First-principles data

Within ωB97M(2)//PBE0-D3(BJ), the gas-phase reaction SeBr2 + NH3 → SeBr(NH2) + HBr (remark: not checked against measurements) is found to have a reaction enthalpy at 298 K of 26.8 kJ/mol.

the gas-phase reaction Si(CH3)3(OC(CF3)(CHC(CF3)(O))) → Hhfac + Si(CH2)(CH3)2 (Hhfac: hexafluoroacetylacetone (enol)) was studied in ωB97M(2)//PBE0-D3(BJ) (remark: not checked against measurements), where its reaction enthalpy at 298 K equals 294.9 kJ/mol.

Within PBE0-D3(BJ)//ωB97X-D3(BJ), the gas-phase abstraction Ru(EtCp)2 + CH3 → Ru(cyclo[C(CH2CH2)CHCHCHCH])(EtCp) + CH4 (remark: the same calculation in ωB97M-V missed its lab check on transition metals' reaction enthalpies) is found to have a reaction enthalpy at 298 K of -19.1 kJ/mol.

Within ωB97M-V//ωB97X-D3(BJ), the oxidative addition Co(CO)3(g) + HCl(g) → CoHCl(CO)3(g) (remark: this method missed its lab check on transition metals' reaction enthalpies; the path may end in a higher isomer of the product) is found to have a reaction enthalpy at 298 K of -70.7 kJ/mol, a Gibbs energy of reaction at 100 °C and 1 bar of -22.3 kJ/mol, a Gibbs energy of reaction at 200 °C and 1 bar of -8.9 kJ/mol, a Gibbs energy of reaction at 300 °C and 1 bar of 4.5 kJ/mol and a Gibbs energy of reaction at 400 °C and 1 bar of 17.8 kJ/mol.

Within PBE0-D3(BJ)//ωB97X-D3(BJ), the gas-phase reaction SiCl(CH3)3 + Si(NH2)4 → Si(CH3)3(NHSi(NH2)3) + HCl (second reactant: a molecular model of an amino group; surface modeled: silicon nitride) (remark: not checked against measurements) is found to have a reaction enthalpy at 298 K of 43.8 kJ/mol.

the homogeneous gas reaction AlCl3 + CH3 → AlCl2 + CH3Cl (abstraction route) was studied in r²SCAN-D4//ωB97X-D3(BJ), where its reaction enthalpy at 298 K equals 139.0 kJ/mol.

Within r²SCAN-D4//ωB97X-D3(BJ), the gas-phase reaction WCl5 + SiF(OSiH3)3 → WCl4F + SiCl(OSiH3)3 (second reactant: a molecular model of a fluoride; surface modeled: silica) (remark: not checked against measurements; strong spin-orbit coupling is left out) is found to have a reaction enthalpy at 298 K of 27.7 kJ/mol.

the gas-phase reaction HfCl4 + H2O2 → Hf(OOH)Cl3 + HCl was studied in CCSD(T)//ωB97X-D3(BJ) (remark: the same calculation in ωB97M-V missed its lab check on transition metals' reaction enthalpies), where its reaction enthalpy at 298 K equals -6.2 kJ/mol.

Within ωB97M(2)//PBE0-D3(BJ), the gas-phase reaction InH2(NHMe) → InH + MeNH2 (remark: not checked against measurements) is found to have a reaction enthalpy at 298 K of 25.8 kJ/mol.

the gas-phase reaction Si(CH3)3(OCH3) + Si(O)(OSiH3)2 → Si(CH3)3(OSi(OCH3)(OSiH3)2) (second reactant: a molecular model of a silanone, which is an Si=O; surface modeled: silica) was studied in ωB97M-V//ωB97X-D3(BJ) (remark: not checked against measurements), where its reaction enthalpy at 298 K equals -327.8 kJ/mol, its Gibbs energy of reaction at 100 °C and 1 bar equals -261.5 kJ/mol, its Gibbs energy of reaction at 200 °C and 1 bar equals -242.5 kJ/mol, its Gibbs energy of reaction at 300 °C and 1 bar equals -223.5 kJ/mol and its Gibbs energy of reaction at 400 °C and 1 bar equals -204.4 kJ/mol.

the gas-phase reaction GeMe3(OiPr) → GeHMe3 + Me2CO was studied in CCSD(T)//PBE0-D3(BJ) (remark: not checked against measurements), where its reaction enthalpy at 298 K equals 94.2 kJ/mol.

Within r²SCAN+rVV10//PBE0-D3(BJ), the gas-phase reaction Ti(N(CH3)2)2Cl2 → Ti(CH3NCH2)(N(CH3)2)Cl2 + H (remark: not checked against measurements) is found to have a reaction enthalpy at 298 K of 337.4 kJ/mol.

Within PBE0-D3(BJ)//ωB97X-D3(BJ), the gas-phase oxygen transfer CuCl + N2O → CuOCl + N2 (remark: the same calculation in ωB97M-V missed its lab check on transition metals' reaction enthalpies) is found to have a reaction enthalpy at 298 K of -8.6 kJ/mol.

the gas-phase reaction Hf(iBu)(NMe2)3 → HfH(NMe2)3 + Me2C=CH2 was studied in ωB97M(2)//PBE0-D3(BJ) (remark: not checked against measurements), where its reaction enthalpy at 298 K equals 103.7 kJ/mol.

Within PBE0-D3(BJ), the gas-phase reaction Co(tmeda)Cl2 → CoCl2 + tmeda (tmeda: tetramethylethylenediamine) (remark: not checked against measurements) is found to have a reaction enthalpy at 298 K of 211.0 kJ/mol and a reaction entropy at 298 K and 1 bar of 174 J/(mol K).

the gas-phase reaction AlBr → Al + Br was studied in PBE0-D3(BJ) (remark: not checked against measurements), where its reaction enthalpy at 298 K equals 432.0 kJ/mol and its reaction entropy at 298 K and 1 bar equals 100 J/(mol K).

the gas-phase oxidative addition Ru(PhEt) + Si2H6 → Ru(PhEt)(SiH3)2 (PhEt: ethylbenzene) was studied in PW6B95-D3(BJ)//ωB97X-D3(BJ) (ωB97X-V for some structures) (remark: the same calculation in ωB97M-V missed its lab check on transition metals' reaction enthalpies; a species has a lower, rearranged form; the bond is only partly broken in the product; a species is a high-lying triplet, not what would really form), where its reaction enthalpy at 298 K equals -163.9 kJ/mol.

Within rev-vdW-DF2//PBE0-D3(BJ), the gas-phase reaction Al(N(CH3)2)2(MeCp) → Al(N(CH3)2)(CH3N)(MeCp) + CH3 (remark: not checked against measurements) is found to have a reaction enthalpy at 298 K of 338.1 kJ/mol.

Within ωB97M(2)//PBE0-D3(BJ), the gas-phase reaction Rh(dmap)3 + NH3 → Rh(NH2)(dmap)2 + Hdmap (dmap: 1-dimethylamino-2-propoxo) (remark: not checked against measurements) is found to have a reaction enthalpy at 298 K of 78.0 kJ/mol.

the gas-phase reaction MoH2Cp2 + HOSiH2OSiH2OH → MoH(OSiH2OSiH2OH)Cp2 + H2 (second reactant: a molecular model of a pair of neighbouring silanols; surface modeled: silica) was studied in PW6B95-D3(BJ)//ωB97X-D3(BJ) (remark: not checked against measurements), where its reaction enthalpy at 298 K equals -21.0 kJ/mol.

the gas-phase reaction InCl2(NEtMe) → InHCl2 + MeN=CHMe was studied in ωB97M-V//PBE0-D3(BJ) (remark: not checked against measurements), where its reaction enthalpy at 298 K equals 74.4 kJ/mol, its Gibbs energy of reaction at 298 K and 1 bar equals 24 kJ/mol, its Gibbs energy of reaction at 500 K and 1 bar equals -13 kJ/mol and its Gibbs energy of reaction at 700 K and 1 bar equals -51 kJ/mol.

the gas-phase reaction ZnI2 → ZnI + I was studied in ωB97M(2)//PBE0-D3(BJ), where its reaction enthalpy at 298 K equals 313.5 kJ/mol.

Within r²SCAN+rVV10//PBE0-D3(BJ), the gas-phase reaction Hf(N(CH3)2)3Cp → HfH(N(CH3)2)2Cp + CH3NCH2 (remark: not checked against measurements) is found to have a reaction enthalpy at 298 K of 187.0 kJ/mol.

the gas-phase reaction Sb(OMe)3 + H2O → Sb(OH)(OMe)2 + MeOH was studied in PBE0-D3(BJ) (remark: not checked against measurements), where its reaction enthalpy at 298 K equals -1.0 kJ/mol and its reaction entropy at 298 K and 1 bar equals 18 J/(mol K).

Within CCSD(T)//PBE0-D3(BJ), the gas-phase reaction RuOF2 → RuOF + F (remark: not checked against measurements; a ground state's spin is unsure; the program warned about an electronic state) is found to have a reaction enthalpy at 298 K of 403.7 kJ/mol.

the gas-phase reaction MoO2F2 + HCl → MoO2ClF + HF was studied in PBE0-D3(BJ)//ωB97X-D3(BJ) (remark: the same calculation in ωB97M-V missed its lab check on transition metals' reaction enthalpies), where its reaction enthalpy at 298 K equals -3.8 kJ/mol.

the gas-phase ligand-exchange reaction MoCl5 + BH3 → MoHCl4 + BH2Cl was studied in CCSD(T)//ωB97X-D3(BJ) (remark: not checked against measurements), where its reaction enthalpy at 298 K equals -42.0 kJ/mol.

Within PBE0-D3(BJ)//ωB97X-D3(BJ), the gas-phase abstraction Rh(acac)(cod) + H → Rh(CH3C(O)CHC(CH2)O)(cod) + H2 (acac: acetylacetonate, cod: 1,5-cyclooctadiene) (remark: the same calculation in ωB97M-V missed its lab check on transition metals' reaction enthalpies) is found to have a reaction enthalpy at 298 K of -36.0 kJ/mol.

the addition reaction MoO2Br2 + H2O → MoO(OH)2Br2 in the gas phase was studied in r²SCAN-D4//ωB97X-D3(BJ) (remark: not checked against measurements), where its reaction enthalpy at 298 K equals -9.3 kJ/mol.

the gas-phase ligand-exchange reaction MoO2F2 + AlCl3 → MoO2ClF + AlCl2F was studied in PBE0-D3(BJ)//ωB97X-D3(BJ) (remark: not checked against measurements), where its reaction enthalpy at 298 K equals -23.0 kJ/mol.

Within ωB97M-V//PBE0-D3(BJ), the gas-phase reaction Hf(N(CH3)2)3Cp → Hf(N(CH3)2)3 + Cp (remark: not checked against measurements) is found to have a reaction enthalpy at 298 K of 430.1 kJ/mol.

Within CCSD(T)//ωB97X-D3(BJ), the gas-phase ligand exchange TiF4 + BH3 → TiHF3 + BH2F (remark: not checked against measurements) is found to have a reaction enthalpy at 298 K of 46.7 kJ/mol.